DFT results

We ran DFT-PBE on cubic perovskite BTO (remark: doubtful: it includes the strain energy of another functional's geometry) and found that its energy relative to the P4mm phase is 5.34 meV/atom.